product complex of the gas-phase ligand exchange Ir(acac)(CO)2 + BCl3 → IrCl(CO)2 + BCl2OC(CH3)(CHC(CH3)(O)), singlet; acac: acetylacetonate; ωB97M-V//ωB97X-D3(BJ) (remark: not checked against measurements); enthalpy relative to the separated reactants at 298 K -135.1 kJ/mol
intermediate of the gas-phase protolysis Pt(MeCp)(CH3)3 + HCl → Pt(MeCp)(CH3)2Cl + CH4, singlet, whose only reacting bonds are the old Pt-C and the new H-C; ωB97M-V//ωB97X-D3(BJ) (remark: not checked against measurements); enthalpy relative to the separated reactants at 298 K 106.9 kJ/mol
product adduct in the gas-phase ligand-exchange reaction of ScCl<sub>3</sub> with AlI<sub>3</sub> to give ScCl<sub>2</sub>I and AlClI<sub>2</sub>, singlet; PW6B95-D3(BJ)//ωB97X-D3(BJ) (remark: not checked against measurements); enthalpy relative to the separated reactants at 298 K -156.8 kJ/mol
the reactant complex of the gas-phase ligand exchange NbBr5 + AlCl3 → NbBr4Cl + AlBrCl2, singlet; ωB97M-V//ωB97X-D3(BJ) (remark: not checked against measurements); enthalpy relative to the separated reactants at 298 K -58.6 kJ/mol
gas-phase pre-insertion complex of SiH<sub>2</sub>I<sub>2</sub> and SiH<sub>2</sub> leading to SiH<sub>3</sub>SiHI<sub>2</sub>, singlet; ωB97M-V//ωB97X-D3(BJ) (remark: not checked against measurements); enthalpy relative to the separated reactants at 298 K -46.0 kJ/mol
reactant complex of the gas-phase reaction HF + Si(OH)3(Si(OH)3) → SiH(OH)3 + SiF(OH)3, singlet; second reactant: a molecular model of an oxygen vacancy, which is an Si-Si bond; surface modeled: silica; r²SCAN-D4//ωB97X-D3(BJ) (remark: not checked against measurements); enthalpy relative to the separated reactants at 298 K -52.4 kJ/mol
an intermediate of the gas-phase oxidative addition Ru(chd)(CO)2 + H2 → RuH2(chd)(CO)2, singlet, with both the old and the new bonds; chd: 1,3-cyclohexadiene; PW6B95-D3(BJ)//ωB97X-D3(BJ) (remark: not checked against measurements); enthalpy relative to the separated reactants at 298 K -60.5 kJ/mol
reactant-side complex (gas-phase ligand exchange, SiH3N(CH3)2 + AlCl3 → SiH2ClN(CH3)2 + AlHCl2), multiplicity: singlet; PBE0-D3(BJ)//ωB97X-D3(BJ) (remark: not checked against measurements); enthalpy relative to the separated reactants at 298 K -155.6 kJ/mol
the reactant complex of the gas-phase reaction Mo(CO)5 + C6H5OH → MoH(OC6H5)(CO)5, singlet; second reactant: a molecular model of a phenolic hydroxyl; surface modeled: an oxidised carbon mask, or a resist; ωB97M-V//ωB97X-D3(BJ) (remark: not checked against measurements); enthalpy relative to the separated reactants at 298 K -83.6 kJ/mol
product adduct in the gas-phase ligand-exchange reaction of MoF<sub>5</sub> with BH<sub>3</sub> to give MoHF<sub>4</sub> and BH<sub>2</sub>F, doublet; ωB97M-V//ωB97X-D3(BJ) (remark: not checked against measurements); enthalpy relative to the separated reactants at 298 K -95.0 kJ/mol
the product complex of the gas-phase ligand exchange Pt(CH3)3Cp + AlH3 → PtH(CH3)3 + AlH2Cp, singlet; PW6B95-D3(BJ)//ωB97X-D3(BJ) (remark: not checked against measurements); enthalpy relative to the separated reactants at 298 K -135.9 kJ/mol
reactant complex of the gas-phase reaction HfCpCl3 + Si(OCH3)(OSiH3)3 → Hf(CH3O)CpCl2 + SiCl(OSiH3)3, singlet; second reactant: a molecular model of a methoxy group; surface modeled: silica; PW6B95-D3(BJ)//ωB97X-D3(BJ) (remark: not checked against measurements); enthalpy relative to the separated reactants at 298 K -82.2 kJ/mol
intermediate complex in the gas-phase oxidative addition reaction of IrCl(CO)<sub>2</sub> with H<sub>2</sub> yielding IrH<sub>2</sub>Cl(CO)<sub>2</sub>, singlet, with both the old and the new bonds; r²SCAN-D4//ωB97X-D3(BJ) (remark: not checked against measurements); enthalpy relative to the separated reactants at 298 K -33.2 kJ/mol
reactant complex of the gas-phase oxidative addition Ru(chd)(CO)2 + SiH2Cl2 → RuH(SiHCl2)(chd)(CO)2, singlet; chd: 1,3-cyclohexadiene; r²SCAN-D4//ωB97X-D3(BJ) (remark: not checked against measurements); enthalpy relative to the separated reactants at 298 K -51.4 kJ/mol
entrance-channel complex of the gas-phase WOF<sub>4</sub> + BH<sub>3</sub> → WH(BH<sub>2</sub>O)F<sub>4</sub> addition, singlet; r²SCAN-D4//ωB97X-D3(BJ) (ωB97X-V for some structures) (remark: not checked against measurements); enthalpy relative to the separated reactants at 298 K -48.2 kJ/mol
the reactant complex of the gas-phase ligand exchange Ru(C2H5)Cp(CO)2 + Al(CH3)2Cl → RuCpCl(CO)2 + Al(C2H5)(CH3)2, singlet; PW6B95-D3(BJ)//ωB97X-D3(BJ) (remark: not checked against measurements); enthalpy relative to the separated reactants at 298 K -44.4 kJ/mol
an intermediate of the gas-phase ligand exchange TiI4 + BCl3 → TiClI3 + BCl2I, singlet, with both the old and the new bonds; r²SCAN-D4//ωB97X-D3(BJ) (remark: not checked against measurements); enthalpy relative to the separated reactants at 298 K 44.2 kJ/mol
the product complex of the gas-phase abstraction Ru(CH2CHCHCH2)(PhEt) + OH → Ru(cyclo[C(CHCH3)CHCHCHCHCH])(CH2CHCHCH2) + H2O, doublet; PhEt: ethylbenzene; PBE0-D3(BJ)//ωB97X-D3(BJ) (remark: not checked against measurements); enthalpy relative to the separated reactants at 298 K -139.7 kJ/mol
Al(CH<sub>3</sub>)<sub>2</sub>Cl···CH<sub>3</sub> pre-reaction complex for gas-phase abstraction leading to Al(CH<sub>3</sub>)<sub>2</sub> + CH<sub>3</sub>Cl, doublet; PW6B95-D3(BJ)//ωB97X-D3(BJ) (remark: not checked against measurements); enthalpy relative to the separated reactants at 298 K -33.3 kJ/mol
the reactant complex of the gas-phase reaction HfCl4 + Si(O)(OSiH3)2 → Hf(OSiCl(OSiH3)2)Cl3, singlet; second reactant: a molecular model of a silanone, which is an Si=O; surface modeled: silica; PW6B95-D3(BJ)//ωB97X-D3(BJ) (remark: not checked against measurements); enthalpy relative to the separated reactants at 298 K -103.8 kJ/mol
product complex of the gas-phase silylation ScCp2Cl + SiH4 → Sc(SiH3)Cp2 + HCl, singlet; PW6B95-D3(BJ)//ωB97X-D3(BJ) (remark: not checked against measurements); enthalpy relative to the separated reactants at 298 K 151.5 kJ/mol
product complex of the gas-phase ligand exchange Cu(acac)2 + SiH2Cl2 → Cu(acac)Cl + SiH2ClOC(CH3)(CHC(CH3)(O)), doublet; acac: acetylacetonate; PBE0-D3(BJ)//ωB97X-D3(BJ) (remark: not checked against measurements); enthalpy relative to the separated reactants at 298 K -28.3 kJ/mol
pre-reaction complex of the gas-phase ligand exchange MoO<sub>2</sub>Cl<sub>2</sub> + Al(C<sub>2</sub>H<sub>5</sub>)<sub>3</sub> → MoO<sub>2</sub>(C<sub>2</sub>H<sub>5</sub>)Cl + Al(C<sub>2</sub>H<sub>5</sub>)<sub>2</sub>Cl, singlet; r²SCAN-D4//ωB97X-D3(BJ) (remark: not checked against measurements); enthalpy relative to the separated reactants at 298 K -61.3 kJ/mol
an intermediate of the gas-phase ligand exchange RuCp2 + AlH3 → RuHCp + AlH2Cp, singlet, with both the old and the new bonds; PBE0-D3(BJ)//ωB97X-D3(BJ) (remark: not checked against measurements); enthalpy relative to the separated reactants at 298 K -40.5 kJ/mol